{"formula": "reaction Rh(EtCp)(cod)* → Rh(EtCp)* + cod* on Rh(211) precovered with 7.9 NH per nm²", "case": "1.78 nm² cell, cod: 1,5-cyclooctadiene", "xc": "RPBE//rev-vdW-DF2", "remark": "DFT didn't follow the whole path; the reactant is unbound in this method, so this means little", "forward barrier E_a,fwd, referenced to the adsorbed reactant [eV]": 2.46}
{"formula": "reaction Ru(dmpd)2* → Ru(dmpd)* + dmpd* on Ru(10-15) precovered with 5.9 NH per nm²", "case": "1.69 nm² cell, dmpd: 2,4-dimethylpentadienyl", "xc": "rev-vdW-DF2", "remark": "this method missed its lab check on clean surfaces' barriers; the layer rearranges into a higher form than its reference, and a lower one may exist; the search may have missed a lower arrangement of the layer; DFT didn't follow the whole path", "forward barrier E_a,fwd, referenced to the adsorbed reactant [eV]": 0.22, "apparent activation energy relative to the gas-phase reactant [eV]": -1.52}
{"formula": "SiH(CH3)3(a) → Si(CH3)3(a) + H(a) on the Mo(110) surface with a preadsorbed bromine density of 5.3 atoms/nm²", "case": "1.12 nm² cell", "xc": "RPBE//rev-vdW-DF2", "remark": "the layer rearranges into a higher form than its reference, and a lower one may exist; the reactant is unbound in this method, so this means little", "forward barrier E_a,fwd, referenced to the adsorbed reactant [eV]": 0.44}
{"formula": "dissociation of adsorbed Ir(hfac)(CO)2 into adsorbed Ir(CF3C(O)CC(CF3)O)(CO)2 and adsorbed H on Ir(111) carrying 15.5 preadsorbed Zn atoms per nm²", "case": "1.61 nm² cell, hfac: hexafluoroacetylacetonate", "xc": "optB88-vdW//rev-vdW-DF2", "remark": "the same calculation in rev-vdW-DF2 missed its lab check on clean surfaces' barriers", "forward barrier E_a,fwd, referenced to the adsorbed reactant [eV]": 2.34, "apparent activation energy relative to the gas-phase reactant [eV]": 1.02}